{"compound": "Bi2Sc6SbS3", "space_group": "C2/m", "system": "uniaxially strained by -1.6% along [010]", "method": "r²SCAN", "lowest optical phonon at the zone centre (negative if imaginary) [cm⁻¹]": 75.31}
{"compound": "Ta2W3Ni", "space_group": "R-3m", "method": "rSCAN", "calculated band gap [eV]": 0.0}
{"compound": "Zn2CaAs2", "space_group": "P-3m1", "system": "-3% biaxial (0001) strain at constant perpendicular cell length", "method": "PBE0", "calculated smallest direct gap [eV]": 2.324}
{"compound": "RuTiAl", "space_group": "I4mm", "system": "+2.25% shear strain between [110] and [001]", "method": "PBEsol", "density of states within about 0.2 eV of the Fermi level [states/eV per atom]": 1.052, "mean Fermi velocity [10⁵ m/s]": 1.883, "spin polarisation near the Fermi level [%]": -5.13, "largest spin moment on one atom [μB]": 0.346, "energy relative to the unstrained cell [meV/atom]": 2.282, "shear stress [GPa]": 2.123}
{"compound": "Pd2YMg", "space_group": "P4/mmm", "method": "r²SCAN", "resistivity times mean free path, ρλ (in the basal plane) [10⁻¹⁶ Ω m²]": 13.73, "resistivity times mean free path, ρλ (along c) [10⁻¹⁶ Ω m²]": 10.48}
{"compound": "ZrRu2N", "space_group": "Cmmm", "method": "HISS", "calculated band gap [eV]": 0.0}
{"compound": "MoK2OBr5", "space_group": "I4mm", "method": "r²SCAN", "remark": "doubtful", "electron effective mass [electron masses]": 1.64}
{"compound": "TaWC", "space_group": "Cm", "method": "r²SCAN", "electron-phonon coupling constant λ": 0.490, "electrons' mean free path at 300 K [nm]": 4.430}